Calculated properties

DFT-r2SCAN run on coincidence interface of Cu(111) with Ti-terminated TiN(111), 4:3 lattice match, 30° rotation, strains of -2.4% and -2.4% in TiN (remark: an idealized interface) finished: shortest Cu-N distance across the interface = 3.52 Å, shortest Cu-Ti distance across the interface = 2.50 Å